Calculated properties

According to rev-vdW-DF2, rhombohedral Hf$_{2}$Si$_{3}$C$_{4}$Ge in R3m has a cell volume per atom of 13.7 Å^3/atom.
According to PBEsol, cubic HfNi$_{4}$Sn in F$\bar{4}$3m has a cell volume per atom of 13.2 Å^3/atom.